crystal; space group; system; lab value; theory; remark; result
Al₂Ga₃InSb₆; Cm, no. 8; -; -; HISS+SOC; -; average volume per atom 29.5 Å^3/atom
AlRu₄Nb₃; Cmmm, no. 65; -; -; PBEsol; -; average volume per atom 14.9 Å^3/atom
K2NiF4-type Ca₂SiO₄; I4/mmm, no. 139; (100)-plane biaxial strain: -1%; -; BEEF-vdW; without LO-TO splitting; highest-frequency Γ mode without LO–TO splitting 716 1/cm
RbAsS2; Cc; +2% biaxial strain in the (010) plane; -; HSE06; -; calculated minimum direct band gap 2.852 eV
Ni₄La₄As₂SbP; Imm2, no. 44; -; -; r2SCAN; -; "density 7.196 g/cc; mean nearest-neighbour distance 2.602 Å; length of lattice vector a 4.160 Å; lattice constant b 16.68 Å; lattice constant c 7.271 Å; mean bond length at the P site for 3-fold coordination 2.289 Å"
Zr₄TiS₃Se₇; P3m1, no. 156; -; -; rVV10; -; average volume per atom 24.5 Å^3/atom
TaAg₃SSe₃; R3m, no. 160; (0001)-plane biaxial strain: -2.25%; -; HSE06+BSE; -; "E_b (lowest direct exciton) 0.587 eV; energy of the first bright exciton 2.519 eV"
ordered Hg₀.₄Zn₀.₆S; R3m, no. 160; -; -; MS0; -; m_e* 0.12 m_e
Ir₄Sb₄TeSe₃; R3, no. 146; -; -; r2SCAN; -; average volume per atom 20.7 Å^3/atom
Rb3AgBr2; I4/mmm; on the lattice of Cs3AgBr2; -; HSE06; -; "mean nearest-neighbour distance 3.601 Å; avg. NN distance at the Rb site (6 neighbors) 3.741 Å"
LaAgMgCa; F-43m, no. 216; -; -; r2SCAN; -; average volume per atom 28.6 Å^3/atom
Bi₂GeO₅; Cmc2₁, no. 36; -; Bi2GeO5 (orthorhombic, Cmc21): optical gap = 3.35 eV (powder, nanostructure, from absorption edge near 370 nm, nanosheet microflowers, UV-vis diffuse reflectance); HSE06; -; calculated E_gap 3.76 eV
KNa2VO4; I-42m; -; -; vdW-DF3-opt2; -; m_e* 2.23 m_e
AuMgBa; P4/nmm, no. 129; -; -; HISS; doubtful: it relaxed to a cell whose proportions differ from the given one's by over 8%; average volume per atom 30.7 Å^3/atom
AlGa₂InAs₄; Pmm2, no. 25; using the InGa₂AlP₄ cell parameters; -; HSE06; -; calculated minimum direct band gap 1.889 eV
Sr3CaO4; Pm-3m; -; -; HSE06+BSE; -; real part of the complex refractive index at 589 nm with excitonic effects 2.042
Mg4LaCd; P4/mmm; -; -; r2SCAN; -; wavenumber of the lowest-lying optical phonon at the Brillouin zone centre (negative if imaginary) 65.71 1/cm
Ir₂Nb; I4/mmm, no. 139; -; -; PBEsol; -; wavenumber of the lowest-lying optical phonon at the Brillouin zone centre (negative if imaginary) 80.68 1/cm
Ba2GaAl; R3m; -; -; PBEsol; -; "resistivity–mean free path product in the basal plane 58.58 10⁻¹⁶ Ω m²; c-axis resistivity–mean free path product 62.36 10⁻¹⁶ Ω m²; Poisson's ratio (Hill) 0.282"
Ti₂BiNaO₆; Imm2, no. 44; using the NaBiHf₂O₆ cell parameters; -; PBEsol; without LO-TO splitting; highest-frequency Γ mode without LO–TO splitting 760 1/cm
Cd₂CsBO₃Cl₂; R32, no. 155; -; -; r²SCAN+D3(BJ); -; m_e* 0.54 m_e
ordered Mg₀.₅Hg₀.₅Te; Pmn2₁, no. 31; -; -; HISS; -; wavenumber of the lowest-lying optical phonon at the Brillouin zone centre (negative if imaginary) 12.73 1/cm
YIn4P5; I-4m2; -; -; PET-OMat-S (machine-learned potential); -; bulk modulus B_0 57 GPa
ZrCoCuZn; F-43m; -; -; MS-B86bl; -; average volume per atom 14.6 Å^3/atom